{"formula": "gallium(III) antimonide", "case": "C substitutional on Sb (C_Sb)", "xc": "r²SCAN+rVV10", "net atomic charge of C from Bader analysis, defect charge state -1 [e]": -1.35}